First-principles data

According to r2SCAN meta-GGA, SrZrTaIr2 (I-4m2) has a plasma energy ħω_p of 3.11 eV, a root-mean-square Fermi velocity of 3.82 ×10⁵ m/s, a product of electrical resistivity ρ and carrier mean free path λ of 20.4 ×10⁻¹⁶ Ω m², a minimum plasma frequency of 3.05 eV, a maximum plasma frequency of 3.24 eV and an electrical resistivity times electron mean free path (ρ·λ) for transport along the best axis of 16.8 ×10⁻¹⁶ Ω m².